DFT results

Formula; Symmetry; Method; Net moment [μB per atom]
Sc9Al3O2; P-3m1; r²SCAN; 0.3